formula, space group, system, theory, result, observed
corundum-type dititanium trioxide, R-3c, -, PBEsol, formation energy -3.02 eV per atom, "formation enthalpy -3.1526 eV/atom (β, 298 K)"
Nb2C (niobium hemicarbide), P-3m1, "neutral missing carbon atom, Nb-rich chemical potentials, 27 atoms per supercell, biaxial ε∥ = -1% in (0001)", PET-OMat-S (machine-learned potential), formation energy 0.88 eV, -
RuPdSi4, R-3m, "neutral H interstitial, 24-atom cell", LDA, density of states within about 0.4 eV of the Fermi level 0.294 states/eV per atom, -
Pt6NiPdSi8, Pm, -, MACE-MPA-0 (machine-learned potential), transverse speed of sound in a polycrystal 2.481 km/s; elastic Debye temperature 337.6 K, -